DFT results

Calculations on an ultrathin sheet of silicon sesquitelluride with LDA yield a density of states within about 0.4 eV of the Fermi level of 0.355 states/eV per atom.
Calculations on the neutral Ir self-interstitial (Ir_i) in Ga2IrBa [P6_3/mmc] (32-atom host supercell) with optB88-vdW yield a density of states within about 0.4 eV of the Fermi level of 0.590 states/eV per atom.
Calculations on Zr substituting for Sr in SrPd2Ga3 [P6/mmm] (25% Zr) with PBEsol yield a density of states within about 0.4 eV of the Fermi level of 0.469 states/eV per atom.
Calculations on CoRhCaP2 [I-4m2] with WC yield a density of states within about 0.4 eV of the Fermi level of 0.606 states/eV per atom, a spin polarisation near the Fermi level of 5.95 % and a largest spin moment on one atom of 0.671 μB.
Calculations on a substitutional La impurity at the U site (La_U) (12-fold site) in Cu2U2As3O [P4/nmm] (dopant: La, 12.5%) with PBEsol yield a density of states within about 0.4 eV of the Fermi level of 1.234 states/eV per atom, a spin polarisation near the Fermi level of 81.50 %, a net spin moment of the cell of 13.98 μB and a largest spin moment on one atom of 1.844 μB.
Calculations on a substitutional Be impurity at the Si site (Be_Si) in AlCo2Si2 [P-3m1] (dopant: Be, 8.33%) with HSE06 yield a density of states within about 0.4 eV of the Fermi level of 0.290 states/eV per atom.
With AM05, we obtain for a substitutional Os impurity at the Fe site (Os_Fe) in FeRuCaSi2 [I-4m2] (site fraction 1/5) a density of states within about 0.4 eV of the Fermi level of 0.696 states/eV per atom.
Calculations on GaCo3Fe2 [P-3m1] with HSE06 yield a density of states within about 0.4 eV of the Fermi level of 0.374 states/eV per atom, a spin polarisation near the Fermi level of -32.97 % and a largest spin moment on one atom of 3.221 μB.
With r2SCAN, we obtain for a substitutional C impurity at the N site (C_N) in HfScN2 [P6_3/mmc] (site fraction 1/16) a density of states within about 0.4 eV of the Fermi level of 0.250 states/eV per atom.
Calculations on AuZr2C [P6_3/mmc] with r²SCAN+rVV10 yield a density of states within about 0.4 eV of the Fermi level of 0.663 states/eV per atom.
Calculations on GaNi4Zr2Sb [P-3m1] with MS1 yield a density of states within about 0.4 eV of the Fermi level of 0.515 states/eV per atom.
With r²SCAN+SOC, we obtain for VCr2AlB4 [Pmmm] a density of states within about 0.4 eV of the Fermi level of 0.362 states/eV per atom.